## additional O atom in a-Ir₄₅Ta₅₅, in one cell, at the most stable site, with nearby atoms Ta 2.10, Ta 2.12, Ta 2.12, Ta 2.29, Ta 2.34 Å away, without zero-point energy
r2SCAN meta-GGA results
remark: not checked against measurements; a learned potential made the glass
solution energy at the most stable site (per atom, from triplet O2 gas): -4.01 eV

## additional C atom in a-TiSi, mean across simulation boxes, uncorrected for zero-point motion
RPBE on rescaled r2SCAN geometries results
remark: not checked against measurements; a learned potential made the glass
solution energy at the most stable site (per atom, from diamond): -0.65 eV